Computed values

Q: What does r²SCAN+rVV10 give for layered hexagonal (held flat) AlN with Be on 4.17% of the cation sites and Hf on 4.17% of the cation sites (stress-free, one quasi-random Al44Be2Hf2N48 cell)?
A: The effective coordination number of Al is 4.6, the mean bond length of Al is 1.944 Å, the effective coordination number of Be is 3.8, the mean bond length of Be is 1.871 Å, the effective coordination number of Hf is 4.8 and the mean bond length of Hf is 2.062 Å.

Q: What does r²SCAN+rVV10 give for strontium and tin co-doped zinc blende AlN, 4.17 at.% Sr and 4.17 at.% Sn on the cation sublattice (fully relaxed Al44Sr2Sn2N48 supercell, one special quasi-random structure)?
A: The effective coordination number of Al is 4.0, the mean bond length of Al is 1.899 Å, the effective coordination number of Sn is 4.0, the mean bond length of Sn is 2.053 Å, the effective coordination number of Sr is 4.0 and the mean bond length of Sr is 2.320 Å.

Task: estimate the r²SCAN+rVV10 result for the tetragonal P42/nmc phase of Hf0.5Zr0.5O2 with Al (6.25% of cation sites) and Ga (6.25% of cation sites), charge-balanced by vacancies on 3.12% of the O sublattice (fully relaxed Hf14Zr14Al2Ga2O62 supercell, one special quasi-random structure) (remark: the tetragonal cell is distorted, and is tetragonal only on average).
Answer: effective coordination number of Al 4.5, mean bond length of Al 1.842 Å, effective coordination number of Hf 6.4, mean bond length of Hf 2.121 Å, effective coordination number of Zr 6.6 and mean bond length of Zr 2.146 Å

Q: What does r²SCAN+rVV10 give for Al-Nb co-doped m-HfO2 (P21/c), 6.25 cat% Al and 6.25 cat% Nb (lattice-matched to the polar phase's (001) plane under +2% biaxial strain, own minimum-energy orientation, cation disorder from a single Hf28Al2Nb2O64 SQS)?
A: The effective coordination number of Al is 5.3, the mean bond length of Al is 1.942 Å, the effective coordination number of Hf is 6.6, the mean bond length of Hf is 2.117 Å, the effective coordination number of Nb is 6.4 and the mean bond length of Nb is 2.036 Å.

Q: What does r²SCAN+rVV10 give for polar Pca2₁ HfO2 containing Al on 6.25% of cation sites together with compensating O-site vacancies on 1.56% of O sites ((111) growth plane, -1% biaxial strain, disorder represented by a single quasi-random Hf30Al2O63 supercell)?
A: The effective coordination number of Al is 5.0, the mean bond length of Al is 1.895 Å, the effective coordination number of Hf is 6.6, the mean bond length of Hf is 2.117 Å, the effective coordination number of O is 3.3 and the mean bond length of O is 2.101 Å.

Task: estimate the r²SCAN+rVV10 result for wurtzite Al0.67Sc0.33N with In on 8.33% of the cation sites (stress-free, one quasi-random Al28Sc16In4N48 cell).
Answer: effective coordination number of Al 4.0, mean bond length of Al 1.911 Å, effective coordination number of Sc 4.0, mean bond length of Sc 2.079 Å, effective coordination number of In 4.0 and mean bond length of In 2.131 Å

Task: estimate the r²SCAN+rVV10 result for t-phase ZrO2 (P42/nmc) with 18.8% Al (cation-site basis) and 4.69% compensating O vacancies (O-site basis) (fully relaxed Zr26Al6O61 supercell, one special quasi-random structure) (remark: the tetragonal cell is distorted, and is tetragonal only on average).
Answer: effective coordination number of Al 4.6, mean bond length of Al 1.850 Å, effective coordination number of Zr 6.5, mean bond length of Zr 2.137 Å, effective coordination number of O 3.0 and mean bond length of O 2.068 Å

Q: What does r²SCAN+rVV10 give for magnesium- and silicon-codoped wurtzite AlN, with 16.7% and 16.7% of cation sites occupied, respectively ((0001) growth plane, +1% biaxial strain, disorder represented by a single quasi-random Al32Mg8Si8N48 supercell)?
A: The effective coordination number of Al is 3.9, the mean bond length of Al is 1.893 Å, the effective coordination number of Mg is 3.9, the mean bond length of Mg is 2.041 Å, the effective coordination number of Si is 3.9 and the mean bond length of Si is 1.775 Å.